[r²SCAN] monoclinic Sc6NS5 [#12]: reflection dip wavelength λ_dip = 420 nm, dip reflectance = 9 %
[r²SCAN] hexagonal TiVCAs [#186]: reflection dip wavelength λ_dip = 420 nm, dip reflectance = 41 %
[r²SCAN] hexagonal SrAgAs [#189]: reflection dip wavelength λ_dip = 640 nm, dip reflectance = 35 %
[r²SCAN+rVV10] tetragonal InF [#129]: reflection dip wavelength λ_dip = 410 nm, dip reflectance = 42 %
[r²SCAN] trigonal NiCu2Zn6 [#164]: reflection dip wavelength λ_dip = 630 nm, dip reflectance = 56 %
[r²SCAN] monoclinic ScTa2NbC4 [#10]: reflection dip wavelength λ_dip = 610 nm, dip reflectance = 31 %
[r²SCAN] tetragonal NbCuSi [#129]: reflection dip wavelength λ_dip = 480 nm, dip reflectance = 47 %
[r²SCAN] tetragonal LaZrIr2Zn [#119]: reflection dip wavelength λ_dip = 720 nm, dip reflectance = 49 %
[r²SCAN] hexagonal ordered Hf0.5Zr0.5Cu2Al [#187]: reflection dip wavelength λ_dip = 690 nm, dip reflectance = 47 %
[r²SCAN] tetragonal Rh5SnAs [#123]: reflection dip wavelength λ_dip = 740 nm, dip reflectance = 57 %
[r²SCAN] orthorhombic HoNiC2 [#38]: reflection dip wavelength λ_dip = 430 nm, dip reflectance = 32 %
[r²SCAN] hexagonal MnFe6Ga [#187]: reflection dip wavelength λ_dip = 700 nm, dip reflectance = 56 %
[r²SCAN] HfZrBiAs [P-3m1]: reflection dip wavelength λ_dip = 520 nm, dip reflectance = 45 %
[r²SCAN] tetragonal SrYCu2 [#123]: reflection dip wavelength λ_dip = 480 nm, dip reflectance = 35 %
[r²SCAN] rhombohedral Sc2GeTe [#160]: reflection dip wavelength λ_dip = 660 nm, dip reflectance = 39 %
[r²SCAN] hexagonal Sr4Zn3Si5 [#187]: reflection dip wavelength λ_dip = 460 nm, dip reflectance = 38 %
[r²SCAN] tetragonal ordered ScPt2Ga0.5Al0.5 [#123]: reflection dip wavelength λ_dip = 460 nm, dip reflectance = 29 %
[r²SCAN] Ca2ZnAl [P4/mmm]: reflection dip wavelength λ_dip = 630 nm, dip reflectance = 44 %
[r²SCAN+rVV10] Y6PdTe5 [C2/m]: reflection dip wavelength λ_dip = 520 nm, dip reflectance = 22 %
[r²SCAN] Y2AgAl8 [P4/mmm]: reflection dip wavelength λ_dip = 660 nm, dip reflectance = 53 %
[r²SCAN] orthorhombic TaIr2Ge2 [#58]: reflection dip wavelength λ_dip = 660 nm, dip reflectance = 48 %
[r²SCAN] monoclinic BaMg3In9 [#12]: reflection dip wavelength λ_dip = 660 nm, dip reflectance = 77 %
[r²SCAN] Sc8As3SeS4 [R-3m]: reflection dip wavelength λ_dip = 680 nm, dip reflectance = 19 %
[r²SCAN] tetragonal Sc2Hf2Sn2N [#139]: reflection dip wavelength λ_dip = 690 nm, dip reflectance = 45 %